Calculated properties

At the DFT-r2SCAN level, rhombohedral ZnHfF₆ in R-3 shows a V/N of 14.5 Å^3/atom.

At the DFT-HSE06 level, tetragonal Sr₃CaBr₈ in I4/mmm shows a calculated minimum vertical band gap of 5.192 eV.

At the vdW-DF2 level, Sn3Se4Te2 in P-3m1 shows a V/N of 32.2 Å^3/atom.

At the DFT-HSE06 level, cubic RuO₂ (ruthenium oxide) in Pa-3 shows a density of states N(E) averaged over approximately E_F ± 0.4 eV of 0.287 states/eV per atom.

According to DFT-PBEsol, Ti2Ta5Mo in I4/mmm has a bulk modulus of 190 GPa.

At the DFT-r2SCAN level, orthorhombic Rb₃AuI₂ in Immm shows a lowest q = 0 optical phonon frequency ν_opt (minus sign if imaginary) of 31.33 1/cm.

At the rMS-RPBEl level, AgAl3As2Se2 in P-4m2 shows a V/N of 24.4 Å^3/atom.

According to BEEF-vdW, rhombohedral Sc₂TeS in R3m (+2% (11-20) biaxial strain) has a V/N of 22.0 Å^3/atom.

At the PBEsol+SOC level, tetragonal LiCo₂GaS₄ in I-42m shows a largest single-site spin moment (m_max) of 2.046 μ_B and a maximum absolute m_orb over all atomic sites of 0.153 μ_B.

At the DFT-r2SCAN level, rhombohedral Ba₃La₄O₉ in R3 shows a lattice parameter along the a axis of 6.364 Å, a c of 27.07 Å, a theoretical density of 5.831 g cm⁻³, an average distance from each atom to its closest neighbor of 2.406 Å and a Ba–neighbour distance averaged over the 3 closest atoms of 2.649 Å.

According to vdW-DF-cx, Y2Ti3MnAl4C2 in Fmmm (remark: not the ground state) has a magnetic moment per atom of 0.17 μB per atom.

At the optB88-vdW level, BaSr3O4 in Pm-3m (+1% biaxial strain in the (001) plane) shows a strain energy of 2.081 meV atom⁻¹ and a ⟨σ_∥⟩ (tension positive) of 1.713 GPa.

At the optB88-vdW level, monoclinic Sc₂AgF₈ in C2/m shows a V/N of 12.8 Å^3/atom.

At the DFT-r2SCAN level, monoclinic CsK₂Ag₃C₆ in C2/m shows a V/N of 26.4 Å^3/atom.

According to MN12-SX, AlPSe4 in I-4 (on the lattice of AlPS4) has a calculated minimum vertical band gap of 2.539 eV.

At the DFT-PBEsol level, Zr2Ir3Cd2 in R-3m (-1.2% uniaxial strain along [1-100]) shows a V/N of 18.4 Å^3/atom.